Simulation summary

Cd1 Pb3 S4 (space group Pmn2_1) by HSE06 -> calculated band gap 1.1 eV
Li1 Lu1 Ni1 Si1 (space group F-43m) by LAK -> calculated band gap 0.7 eV
Sr4Te3S (space group Pm-3m), +1% uniaxial strain along [001] by PBE0 -> calculated band gap 3.5 eV
FeN (iron mononitride) (space group F-43m), cell parameters taken from ZnN by r2SCAN -> calculated band gap 0.0 eV
K3Rb3H4F2 (space group C2) by r2SCAN+D3(BJ)-ATM+SOC -> calculated band gap 4.0 eV
infinite-layer YNiO2 by PBEsol+DMFT -> calculated band gap 0.0 eV
ordered Cd0.5Zn0.5Te (space group P-4m2), +3% strain along the [110] axis, no transverse cell relaxation by HSE06 -> calculated band gap 1.6 eV
fergusonite lutetium niobate (space group C2/c), cell parameters taken from DyNbO4 by r2SCAN -> calculated band gap 4.1 eV
CH3F2NOS (space group P-1) by rVV10 -> calculated band gap 4.4 eV
Ca1 Ge1 Zn1 (space group P6_3/mmc) by LDA -> calculated band gap 0.0 eV
Pd2 Si2 U1 (space group I4/mmm), +3.6% equibiaxial strain in (001) by r2SCAN -> calculated band gap 0.0 eV [measured: unstrained Pd2 Si2 U1 (ThCr2Si2 type, I4/mmm): band gap = 0 eV (a metal, no gap)]
C10H5Cl2NO2 (space group P-1) by HSE06+D3 -> calculated band gap 3.9 eV
413 MAX phase Ti4AlN3, -1.2% equibiaxial strain in (0001) by PBEsol -> calculated band gap 0.0 eV [measured: unstrained Ti4AlN3 (P63/mmc): band gap = 0 eV (a metal, no gap)]
Nb2 Pd1 S6 (space group C2/m), at p = 0.5 GPa by r2SCAN+rVV10 -> calculated band gap 0.0 eV
double perovskite cesium sodium scandium chloride by HSE06 -> calculated band gap 5.6 eV
Sc2AgMg (space group Cmcm) by HSE06 -> calculated band gap 0.0 eV